DFT results

Formula	Case	Method	Remark	per-cell infrared absorption intensity for light polarized normal to the surface [km/mol]
alpha-cristobalite SiO2 (101) surface carrying 4.9 × 10¹⁴ single silanols/cm²	band of the bend of OH bonded to Si (mixed with the Si-O stretch of OH bonded to Si; motion of the slab's own bonds; the higher in wavenumber of 2 such; one mode per cell) at the reacting site before the step O-SiMe3* + AlMe2(OiPr) → O-AlMe(OiPr)* + SiMe4 (earlier: SiMe3(NMe2) binds at O-H and loses NMe2 as HNMe2), A_cell = 1.6 nm²	rev-vdW-DF2	not checked against measurements	4.6
otherwise H-covered Si(110)	band of the symmetric C-H stretch of CH3 bonded to Si (one mode per cell) at the reacting site after the step SiH3CH3(g) → SiH3* + CH3* (at two bonded surface atoms (bare Si and bare Si)), 1.3 nm² cell	DFT-PBEsol	not checked against measurements; the product may have lower forms	1.7
β-Si3N4(0001) with 6.0 NH2 and 6.0 NH per nm²	band of the symmetric N-H stretch of weakly hydrogen-bonded NH2 bonded to Si (3 modes per cell) at the reacting site before the step N-H* + Mo(NtBu)2(NMe2)2 → N-Mo(NtBu)2(NMe2)* + HNMe2, 1.5 nm² cell	r²SCAN+rVV10	not checked against measurements	0.0
amorphous InGaZnO4 with 6.9 OH per nm²	band of the bend of OH bonded to two Zn (mixed with the twist of SiH2 bonded to two O; torsion of OH bonded to Si; the higher in wavenumber of 2 such; one mode per cell) at the reacting site after the step O-SiH3* + H2O → O-SiH2(OH)* + H2 (earlier: SiH3(NiPr2) binds at O-H and loses NiPr2 as HNiPr2), 1.2 nm² cell	DFT-PBEsol	not checked against measurements; one small patch, and a learned potential made the glass; the product may have lower forms	12